DFT results

r2SCAN+rVV10 predicts that the reaction NH3(g) → NH2* + H* (dissociative adsorption; NH2 goes to the Ga atom and H to the N atom) at two bonded surface atoms (bare Ga and bare N) on clean GaN(10-10), strained by +1.5% in its plane (1.35 nm² cell) has a Bader partial charge of the reacting gallium atom at the transition state of 1.68 e and a Bader partial charge of the reacting hydrogen atom at the transition state of 0.49 e.
HSE06 gives N substituting for O (N_O) in ordered Hf0.5Zr0.5O2 [Pc, monoclinic] (on the O sublattice with 2 Hf and 2 Zr neighbours, average bond length 2.19 Å, total magnetization 1 μB for q = 0 and 0 μB for q = -1, in a metastable structure at q = 0) (remark: one charge is never the lowest (negative U); such values missed their lab check) a FWHM at 0 K of the luminescence from electron capture by a centre of charge 0 of 0.54 eV.
r2SCAN predicts that the B interstitial (B_i) in MoSi2 [I4/mmm, tetragonal] (remark: not checked against measurements; may not be converged with the cell's size) has a formation energy above that of the most favorable B site, at the Si-rich extreme where the formation energy of a native defect falls to zero of 0.61 eV.
r2SCAN on r2SCAN+rVV10 geometries predicts that a Ge atom (bonded to 4 O, and to Cu of the surface) of intact adsorbed Ge(OMe)4 on bare (111)-oriented copper surface (adsorbed at an areal density of 1.14/nm²) (remark: at best metastable, as a reacted form is lower) has a Bader charge on Ge in the ground state of 1.69 e, a final-state Bader charge of Ge, including the core-hole charge of 1.79 e and a change in adsorbate Bader electron population from the ground state to the core-hole state (overestimates electron transfer) of 0.79.
PBEsol on HSE06 geometries gives vanadium substituting for Si in 4H-SiC [P6_3mc, hexagonal] (4H polytype, charge 0, spin 1/2, on the quasi-cubic site of Si, about Cs symmetry, nucleus: Si with 4 C at 1.87 to 1.89 Å, 3.09 Å from the atom with the most spin, mean of 2 alike, the higher in isotropic coupling's size of 2 such) (remark: a mean over unlike nuclei or directions; not a gapped ground state in this method; the isotropic part lacks core polarization) a ²⁹Si isotropic hf coupling (A_xx + A_yy + A_zz)/3 of -27.6 MHz and a ²⁹Si anisotropic HFCC A_aniso (A∥ = A_iso + 2A_aniso) of -1.35 MHz.
rev-vdW-DF2 gives the reaction O2* → 2 O* on Ru(10-15) precovered with 2.2 tmm per nm² (1.35 nm² cell, tmm: trimethylenemethane) (remark: not checked against measurements; the layer rearranges into a lower form than its reference; an adsorbed state may be short-lived; it may split as it lands; the search may have missed a lower arrangement of the layer) a ΔE of reaction with adsorbates at infinite separation of -3.58 eV.
rev-vdW-DF2 predicts that CH2CHCH(ads) on (Al,Rh)-terminated RhAl(110) with I preadsorbed at 3.0 nm⁻² (A = 1.01 nm²) has a net Bader charge of the adsorbate of -0.91 e, an adsorbate-induced work function change of -0.16 eV and a harmonic ν_max of the adsorbate of 3020 cm⁻¹.
harmonic transition-state theory on rev-vdW-DF2 gives formation of cyclo[C(CH2C)CHCHCHCH]* and H* from cyclo[C(CH2CH)CHCHCHCH]* on the Ir(100) facet (remark: this method missed its lab check on barriers) a log10(k_f/s⁻¹) at 200 °C of 7.3, a log10(k_f/s⁻¹) at 300 °C of 8.3, a log10(k_f/s⁻¹) at 400 °C of 9.1 and a log10 of the backward rate constant in site⁻¹ s⁻¹ at 300 °C and unit coverages of 6.0.
LAK on r2SCAN geometries predicts that an O atom (bonded to 1 Ga and 3 Zn; to 1 Ga and 2 Zn without the defect; 3.15 Å from the defect) at interstitial H (charge -1; as H on metal; nearest metals Zn at 1.6 Å, Zn at 1.7 Å, Ga at 2.8 Å, Ga at 3.3 Å and Zn at 3.4 Å) in a-Ga-Zn-O (cation ratio Ga:Zn = 1:1) (remark: such values missed their lab check; a learned potential made the glass; usually not the lowest form at this charge; includes a lasting rearrangement of the glass; the sign means little, as η is near 1) has a nuclear quadrupole coupling constant C_Q of ¹⁷O of -2.62 MHz.
PBEsol on HSE06 geometries gives a complex of La substituting for Hf and the Cu interstitial (La_Hf–Cu_i) in monoclinic HfO2 (charge +1, spin 1/2, about C1 symmetry, nucleus: Cu with 4 O at 1.91 to 1.92 Å and 2 Hf at 2.56 Å, part of the defect and with the most spin) (remark: transition-metal guests' couplings missed their lab check; much of the isotropic part may be the PAW potential's error; the orbital term is left out, and may be large) a ⁶³Cu isotropic hyperfine constant of -239 MHz.
HSE06 predicts that Tc substituting for Zr (Tc_Zr) in monoclinic ZrO2 (charge +2, spin 1/2, about C1 symmetry, nucleus: Zr with 7 O at 2.04 to 2.27 Å, 3.44 Å from the atom with the most spin) (remark: hardly checked against measurements for such a metal; the isotropic part is numerically unsure by about 3 MHz; the isotropic part lacks core polarization) has a smallest-magnitude principal value of the ⁹¹Zr hyperfine tensor of -12.0 MHz, an intermediate-magnitude principal value of the ⁹¹Zr hyperfine tensor of -12.5 MHz and a ⁹¹Zr principal hyperfine coupling constant of largest magnitude of -17.8 MHz.
r2SCAN ΔSCF on r2SCAN+rVV10 geometries predicts that a C atom (in CF2; bonded to 2 F, and to 2 Ta of the surface) of reacted CF3 (split into CF2 (on Ta) and F (on Ta)) on clean, distorted cubic TaN(100) surface (adsorbed at an areal density of 0.65/nm²) (remark: not checked against measurements; the thin slab distorts; the surface is metastable, as it has a lower form; the slab is probably too thin, so it may be 0.4 eV off; other products may be lower) has a XPS chemical shift of C 1s vs. C bonded to 4 H in CH4(g) (adsorbate-free surface work function added) of -1.62 eV, an initial-state C 1s binding energy shift (vs. C bound to 4 H in gaseous CH4, work function of the adsorbate-free surface added) of 2.75 eV and a final-state (FS) term of the C 1s CLS (ref. C bound to 4 H in CH4 gas, adsorbate-free surface WF added) of -4.37 eV.
TASK predicts that N on O's site near the interface of SiO2 on the polar faces of GaN (6.0 Å into the amorphous SiO2 from interface 2, the N face, (000-1), of GaN against SiO2, at a site bonded to 2 Si) (remark: one site in one model; shallow levels aren't counted; includes a wider rearrangement of the stack; a more oxidized form may be more stable) has a stable charge state at the VBM of GaN of 3 e and a thermodynamically stable charge state at E_F = E_CBM in GaN of -1 e.
LAK on r2SCAN geometries predicts that an In atom (bonded to 6 O; 2.43 Å from the defect) at an O vacancy holding two H (charge +2; as one H on metal and a hydroxyl; the missing O was bonded to 3 In; nearest metals In at 2.0 Å, In at 2.3 Å, In at 2.7 Å, Zn at 2.8 Å and In at 3.5 Å) in a-In-Zn-O (cation ratio In:Zn = 5:1) (remark: such values missed their lab check, which had only other elements; a learned potential made the glass) has an indium-115 quadrupolar coupling C_Q of 135 MHz.
r2SCAN gives an O atom (bonded to 2 In and 1 Ga; 2.94 Å from the defect) at an O vacancy holding one H (charge +1; as H on metal; the missing O was bonded to 3 In and 1 Ga; nearest metals In at 2.1 Å, In at 2.1 Å, Ga at 2.4 Å, In at 2.6 Å and In at 3.6 Å) in a-In-Ga-O (cation ratio In:Ga = 3:1) (remark: such values missed their lab check; a learned potential made the glass) a nuclear quadrupole coupling constant C_Q of ¹⁷O of 4.54 MHz and an asymmetry η_Q of the quadrupole coupling tensor of 0.37.
r2SCAN gives B substituting for O (B_O) in sinoite (Si2ON2) a shortest B–Si bond length, q = -3 of 1.83 Å and a boron displacement from the lattice site in the -3 charge state of 0.68 Å.